{"compound": "a single Pd adatom on bare wurtzite ZnO(10-10)", "method": "r2SCAN+rVV10", "d_min(adatom–O) at the lowest-energy adsorption site [Å]": 2.05, "z_ad − z_top(clean) at the lowest-energy site [Å]": 1.57, "net atomic charge from Bader analysis at the most stable site [e]": 0.07, "adatom local spin magnetic moment, magnitude, by Hirshfeld analysis at the energetically most favorable site [μ_B]": 0.00}
{"compound": "Au single adatom on hydroxylated α-Al₂O₃ (0001), bridging OH density 15.3 nm⁻²", "method": "r2SCAN+rVV10", "d_min(adatom–O) at the lowest-energy adsorption site [Å]": 2.23, "z_ad − z_top(clean) at the lowest-energy site [Å]": 1.34, "net atomic charge from Bader analysis at the most stable site [e]": -0.14, "adatom local spin magnetic moment, magnitude, by Hirshfeld analysis at the energetically most favorable site [μ_B]": 0.79}